Simulation summary

According to one-shot HSE06 on r²SCAN+rVV10 orbitals and geometries, an unsupported 8-cation-layer Hf$_{0.5}$Zr$_{0.5}$O$_{2}$ (112) slab cleaved from the tetragonal P42/nmc phase (indexed using lattice parameters 3.6, 3.6 and 5.2 Å, Hf planes alternating with Zr planes, 1 exchange(s) of type O → 2 Cl per 37 Å² on each of the two surfaces) (remark: not checked against measurements; it may have no barrier to the lower form; only metastable; the k-mesh can miss a band edge) has an electron affinity (E$_{vac}$ − bulk E$_{C}$), higher-E$_{vac}$ face of 3.98 eV and a depth of the bulk conduction band minimum below vacuum on the lower-vacuum-level side of 3.88 eV.
At the HSE06 on r²SCAN+rVV10 geometries level, a freestanding (100)-oriented antipolar Pbca ZrO$_{2}$ thin film with a thickness of 6 cation layers (indexed with a = 10.1 Å, b = 5.3 Å, c = 5.1 Å, clean slab biaxially strained by -3%) (remark: not checked against measurements; it may have no barrier to the lower form; only metastable; the k-mesh can miss a band edge) shows an electron affinity (E$_{vac}$ − bulk E$_{C}$), higher-E$_{vac}$ face of 3.29 eV and a depth of the bulk conduction band minimum below vacuum on the lower-vacuum-level side of 3.25 eV.
According to r²SCAN+rVV10, a free-standing (001) film of 6 cation layers cut from brookite (Pbca) TiO2 (indexed on a 9.2 × 5.4 × 5.1 Å cell, with 1 × (3 O replaced by 2 N) on each face per 50 Å² cell) (remark: not checked against measurements; the k-mesh can miss a band edge) has a mean electron affinity χ of the two faces, referenced to the bulk conduction band minimum of 4.68 eV.
According to r²SCAN+rVV10, a free-standing (100) film of 8 cation layers cut from polar orthorhombic (Pmn21) HfO2 (indexed on a 3.4 × 5.1 × 3.8 Å cell, with 3 H2O taken up on each face per 39 Å² cell) (remark: not checked against measurements; sensitive to the arrangement of H; the k-mesh can miss a band edge) has a mean electron affinity χ of the two faces, referenced to the bulk conduction band minimum of 1.71 eV.